Calculations on the Br1 F2 K1 Pb1 (110) surface (Cmcm, no. 63) (10.8 Å thick) with revTPSS yield an ionization potential (IP) of 5.43 eV.
Calculations on the Ag1 La2 Ni1 Zn1 (010) surface (P2_1/m, no. 11) (6.7 Å thick) with r2SCAN yield an average nearest-neighbor distance ⟨dNN⟩ of 2.637 angstrom, a slab thickness between the outermost nuclei of 4.444 angstrom and a smallest interatomic separation of 2.367 angstrom.
Calculations on the (10-10) surface of YScSb2 (P-3m1) (14.5 Å film) with HSEsol (remark: doubtful: it includes the strain energy of another functional's geometry) yield a surface energy σ of 0.95 J/m2.
Calculations on the Ca4 Pb1 Te5 (100) surface (I4/mmm, no. 139) (4.5 Å thick) with PET-MAD-S 1.6 (machine-learned potential) yield a surface energy σ of 0.49 J/m2.
With r2SCAN, we obtain for Cd5 Hg2 Mg1 Se8 (Cm, no. 8) an electron band mass of 0.07 m₀.
With HSE06, we obtain for silicon substituting for arsenic (Si_As) in As2 Ca1 Ta1 (R-3m, no. 166) (1 in every 14 substituted) (remark: doubtful: it includes the strain energy of another functional's geometry) a substitution energy E_sub of 1.30 eV.
With PBEsol, we obtain for a neutral copper vacancy (V_Cu) (7-fold site) in Ca3 Cu7 Ga2 (C2/m, no. 12) (36-atom supercell, referenced to the pure elements) an E_f of 0.90 eV.
With PET-MAD-S 1.6 (machine-learned potential), we obtain for Mo1 Pd1 V1 W1 (I4mm, no. 107) a S-wave velocity of the polycrystalline material of 2.388 km/s and an elastic-constant Debye temperature TD of 323.7 K.
Calculations on antimony substituting for arsenic (Sb_As) (site 3 of 5) in Al2 As5 B4 P1 (Cm, no. 8) (1 in every 15 substituted) with PET-MAD-S 1.6 (machine-learned potential) yield a substitution energy E_sub of 0.87 eV.
With HISS, we obtain for the (11-20) surface of In3PSb2 (P-3m1) (6.0 Å film) a work function of 4.31 eV.
Calculations on Co1 Cu3 Ni6 Ru5 (P31m, no. 157) with r2SCAN yield a density of states within about 0.4 eV of the Fermi energy of 1.004 states/eV per atom, a spin polarisation near the Fermi level of -18.51 % and a maximum spin magnetic moment on a single atom of 1.645 μB.
With r²SCAN+SOC, we obtain for the (010) surface of V5Pd (C2/m) (9.1 Å film) a density of states within about 0.2 eV of the Fermi energy of 1.208 states/eV per atom.
Calculations on a neutral vanadium vacancy (Vac_V) (site 1 of 4) in Ta3 V8 Zr1 (P3m1, no. 156) (36-atom supercell, referenced to the pure elements) with WC (remark: doubtful: it includes the strain energy of another functional's geometry) yield an E_f of 2.68 eV.
With r2SCAN, we obtain for silicon substituting for aluminum (Si_Al) in kappa-carbide Co3AlC (12.5% Si-doped) a density of states within about 0.4 eV of the Fermi energy of 0.704 states/eV per atom.
Calculations on antimony substituting for germanium (Sb_Ge) (site 4 of 7) in Ge5 Sn1 (Pmm2, no. 25) (1 in every 20 substituted) with r²SCAN+SOC yield a density of states within about 0.4 eV of the Fermi energy of 0.193 states/eV per atom.
Calculations on copper substituting for cobalt (Cu_Co) (site 3 of 3) in Co3 Ni1 Pd2 Pt2 (P-4m2, no. 115) (1 in every 12 substituted) with PBEsol yield a density of states within about 0.4 eV of the Fermi energy of 1.239 states/eV per atom, a spin polarisation near the Fermi level of -55.23 %, a net spin magnetization integrated over the cell of 28.72 μB and a maximum spin magnetic moment on a single atom of 1.947 μB.
Calculations on a sheet of MgMn2O8 (P-3m1) (3 layers) with r²SCAN+rVV10 yield an ionization potential (IP) of 8.73 eV.
With r2SCAN, we obtain for tantalum substituting for molybdenum (Ta_Mo) in Mo1 O4 Sn1 (I4_1md, no. 109) (1 in every 4 substituted) (remark: not the ground state) a substitution energy E_sub of -3.07 eV.
Calculations on C substituting for O in Ca3SiO (Imma) (1 in 6) with revPBE0 (remark: doubtful: the moment doesn't fit the electron count, so bands are partly filled on this k-mesh) yield a theoretical energy gap between occupied and unoccupied states of 0.000 eV, a net spin magnetization integrated over the cell of 0.750 μB and a maximum spin magnetic moment on a single atom of 0.323 μB.
With PBEsol, we obtain for silicon substituting for carbon (Si_C) in C1 Li1 O2 (P2_1/c, no. 14) (25% Si-doped) an average bond length at the dopant site (2 nearest neighbors) of 1.587 angstrom.
Calculations on Mn1 Pb1 Sc1 (P4/nmm, no. 129) with HISS yield a theoretical bandgap of 0.00 eV.
With BLYP, we obtain for the Mo1 Ru2 Ti3 (101) surface (P4/mmm, no. 123) (11.6 Å thick) a density of states within about 0.2 eV of the Fermi energy of 0.678 states/eV per atom.
With HISS, we obtain for In5P2AsSb2 (F222) a theoretical maximum gap around the Fermi energy of 0.628 eV and a theoretical energy gap between occupied and unoccupied states of 0.628 eV.
Calculations on Mg2 S1 Te4 Zn3 (R3m, no. 160) with PBEsol yield an electron band mass of 0.12 m₀.
With SCAN, we obtain for a neutral Si-on-Ni antisite in Sr2NiSi3 (Pmm2) (24-atom cell) a density of states within about 0.4 eV of the Fermi energy of 0.398 states/eV per atom.
With PBEsol, we obtain for a neutral iridium vacancy (V_Ir) (next to 6 Al and 5 Cu) in Al3 Cu3 Ir2 (P3m1, no. 156) (32 atoms/cell) a density of states within about 0.4 eV of the Fermi energy of 0.366 states/eV per atom.
With PBEsol, we obtain for the (110) surface of cubic Cs2NaAlF6 (Fm-3m) (6.1 Å film) a theoretical bandgap of 5.32 eV.
Calculations on fluorine substituting for oxygen (F_O) in CuO (cupric oxide) (P4_2/mmc, no. 131) (12.5% F-doped) with r2SCAN yield an a-axis length of 2.910 angstrom, a unit cell dimension c of 5.185 angstrom, an average bond length at the dopant site (4 nearest neighbors) of 2.015 angstrom and an atomic volume change ΔΩ/Ω0 of 2.280 %.
Calculations on S substituting for Ru in FeSi-type RuSi (P213) (1 in 16) with r2SCAN yield a substitution energy E_sub of 3.70 eV.
Calculations on Al3 Pd5 (Pbam, no. 55) with mBEEF yield a density of states within about 0.4 eV of the Fermi energy of 0.321 states/eV per atom.
With PBEsol, we obtain for a neutral interstitial oxygen atom (O_i) in Au2 Mo1 Pd2 (P-3m1, no. 164) (35 atoms/cell) a density of states within about 0.4 eV of the Fermi energy of 0.692 states/eV per atom.
Calculations on a neutral Cr-on-Ga antisite in V4Cr3Ga (P4/mmm) (32-atom cell, from the pure elements) with HSE06 (remark: doubtful: it includes the strain energy of another functional's geometry) yield an E_f of 2.04 eV.